DFT results

| Compound | Symmetry | System | Functional | Remark | Result | lab value |
|---|---|---|---|---|---|---|
| tetragonal AgZn3 | I4/mmm | - | DFT-HSE06 | - | volume 15.4 A^3/atom | - |
| Ag4SSe | P4mm | - | DFT-r2SCAN | - | average electron effective mass 0.21 m_0 | - |
| tetragonal Al3AsP2 | I-4m2 | ε_biax = +1.5% in the (001) plane | PET-OMat-S (machine-learned potential) | without LO-TO splitting | highest Γ-point phonon frequency 421 1/cm | - |
| tetragonal C2Y | - | ε_[110] = +1%, uniaxial | N12 | - | lowest zone-center optical phonon frequency (negative if imaginary) 314.1 1/cm | - |
| Hf2CoN | Cmcm | -2.4% uniaxial strain along [010] | DFT-r2SCAN | - | lowest zone-center optical phonon frequency (negative if imaginary) 34.57 1/cm | - |
| Sr2NF | R-3m | - | DFT-PBEsol | - | volume 18.4 A^3/atom | - |
| monoclinic Ag2LiO6Sc3 | C2/m | - | AM05 | - | average electron effective mass 0.67 m_0 | - |
| cubic HgMg3Te4 | P-43m | at 6 gigapascals | PET-OMat-S (machine-learned potential) | - | volume 30.7 A^3/atom | - |
| rhombohedral S3Sb4SeTe2 | R3m | - | HSE06+D3(BJ) | - | computed Eg 0.33 eV | - |
| rhombohedral CdGaSbTe | R3m | keeping the HgGaSbTe lattice | GW (G₀W₀@HSE06) | - | computed lowest direct bandgap 0.897 eV | - |
| Cd3HgTe4 | R3m | +2.25% uniaxial strain along [1-100], other dimensions held | evGW0@r²SCAN | - | computed lowest direct bandgap 0.925 eV | Cd0.75Hg0.25Te (alloy, F-43m): optical gap 1.15 eV (film, electrodeposited as x = 0.72, annealed at 300 C with Hg loss, optical absorption) |
| cubic AlCoPtTi | F-43m | - | DFT (LDA) | not the ground state | total magnetic moment per atom 0.18 μB per atom | - |
| tetragonal CdN2Si | I-42d | at 15 gigapascals | DFT-r2SCAN | - | dilatation ΔV/V -6.586 % | - |
| tetragonal GaLa3Zn2 | P4/mmm | - | optB86b-vdW | - | density of states within about 0.4 eV of the Fermi energy 0.947 states/eV per atom | - |
| Nb2Ni3Co | R-3m | at 7.5 GPa | DFT-PBEsol | - | a 4.667 Å; c-axis lattice parameter 11.55 Å; density 9.626 g cm⁻³; mean nearest-neighbour distance 2.470 Å; shortest center-to-vertex distance in the Co coordination polyhedron 2.349 Å; distance from Co to its farthest first-shell neighbor 2.349 Å | - |
| trigonal HfS2Se2Ti | P-3m1 | at 6 gigapascals | HSE06+D3(BJ) | - | density of states within about 0.2 eV of the Fermi energy 0.102 states/eV per atom | - |